slab model of the orthorhombic Pca21 ZrO2 (011) surface (free-standing, 4 cation layers), bulk polarization along c, 1×2 supercell, transfer of 1 O²⁻ per 76 Å² cell to the positive termination from the negative one, polarity assigned as cleaved; r²SCAN+rVV10 (remark: not checked against measurements; the film left that phase as it relaxed, and what it became depends on the search); average bond length d_avg of O coordinated to 2 metal atoms at the surface with positive polarization charge: 2.00 angstrom; average Bader charge of O_2c on the P+ surface: -1.22 e; average bond length d_avg of O coordinated to 3 metal atoms at the surface with positive polarization charge: 2.12 angstrom; average Bader charge of O_3c on the P+ surface: -1.30 e
M-phase (P21/c) Hf0.5Zr0.5O2 (010) film with 2 layers of metal ions and vacuum on both sides, Hf and Zr ordered on alternating planes, unpassivated; r²SCAN+rVV10 (remark: not checked against measurements; it may have no barrier to the lower form; only metastable); ⟨dM–O⟩ for μ_2-O at the higher-E_vac surface: 2.02 angstrom; mean QTAIM charge of O coordinated by 2 cations at the surface with the higher vacuum level: -1.26 e; ⟨dM–O⟩ for μ_3-O at the higher-E_vac surface: 2.14 angstrom; mean QTAIM charge of O coordinated by 3 cations at the surface with the higher vacuum level: -1.33 e
(100)-cut slab of alpha-PbO2-type SnO2 (Pbcn) with 8 cationic layers and vacuum on both sides, indices in the a, b, c = 4.7, 5.7, 5.2 Å setting, adsorbate-free; r²SCAN+rVV10 (remark: not checked against measurements); avg. bond length of surface O (CN = 2): 1.98 angstrom; mean QTAIM charge of surface O with 2 nearest-neighbour cations: -1.15 e; avg. bond length of surface O (CN = 3): 2.06 angstrom; mean QTAIM charge of surface O with 3 nearest-neighbour cations: -1.29 e
slab model of the orthorhombic Pca21 HfO2 (101) surface (free-standing, 8 cation layers), ε_biaxial = +3%, bare slab, polar axis ∥ [001]; r²SCAN+rVV10 (remark: not checked against measurements; it may have no barrier to the lower form; only metastable); average bond length d_avg of O coordinated to 2 metal atoms at the surface with positive polarization charge: 2.00 angstrom; average Bader charge of O_2c on the P+ surface: -1.27 e; average bond length d_avg of O coordinated to 3 metal atoms at the surface with positive polarization charge: 2.12 angstrom; average Bader charge of O_3c on the P+ surface: -1.32 e
freestanding 3-cation-layer (100) slab cleaved from bulk C2/m β-Ga2O3, indices in the a, b, c = 12.2, 3.0, 5.8 Å setting, adsorbate-free; r²SCAN+rVV10 (remark: not checked against measurements); ⟨dM–O⟩ for μ_2-O at the higher-E_vac surface: 1.77 angstrom; mean QTAIM charge of O coordinated by 2 cations at the surface with the higher vacuum level: -1.24 e; ⟨dM–O⟩ for μ_3-O at the higher-E_vac surface: 1.93 angstrom; mean QTAIM charge of O coordinated by 3 cations at the surface with the higher vacuum level: -1.28 e; ⟨dM–O⟩ for μ_4-O at the higher-E_vac surface: 2.01 angstrom; mean QTAIM charge of O coordinated by 4 cations at the surface with the higher vacuum level: -1.29 e
isolated TiO2(001) slab of 6 cation layers cleaved from bulk anatase (I41/amd), 2 by 2 cell, each surface having taken up 8 H2O for every 57 Å²; r²SCAN+rVV10 (remark: not checked against measurements); avg. bond length of surface O (CN = 2): 1.84 angstrom; mean QTAIM charge of surface O with 2 nearest-neighbour cations: -1.11 e; avg. bond length of surface O (CN = 3): 1.97 angstrom; mean QTAIM charge of surface O with 3 nearest-neighbour cations: -1.19 e; average bond length d_avg between surface OH and its 1 coordinating cation: 1.94 angstrom; average q_Bader of surface OH bound to 1 cation: -0.64 e
unsupported 7-cation-layer slab model of the rutile (P42/mnm) GeO2 (001) surface, nothing adsorbed on either face; r²SCAN+rVV10 (remark: not checked against measurements); avg. bond length of surface O (CN = 2): 1.88 angstrom; mean QTAIM charge of surface O with 2 nearest-neighbour cations: -1.17 e